{"formula": "amorphous SiO2 with 1.4 free OH per nm²", "case": "etch step (*O)2Si(OH)2 + H2O(g) + H2O(g) → (*O)Si(OH)3 + *OH + H2O(g) (H2O breaking the Si-O back bond, with a second H2O as the proton's relay; once the site has reacted with 1 H2O), at the Si that starts bonded to O at 1.61, O at 1.62, O at 1.63 and O at 1.63 Å, whose 1.63 Å bond breaks, 1.45 nm² cell", "xc": "HSE06-D3(BJ)//r2SCAN+rVV10 with a ωB97M-V cluster correction", "remark": "r2SCAN+rVV10 missed its lab check on barriers; one patch of a glass that a learned potential made; one site of one small amorphous model; the barrier may be largely the molecule's release from another site; the surface is metastable, as it has a lower form", "forward barrier from the adsorbed state [eV]": 0.92, "energy of the transition state with respect to the infinitely separated reactants [eV]": -0.28, "Ea,rev (from adsorbed products) [eV]": 0.28}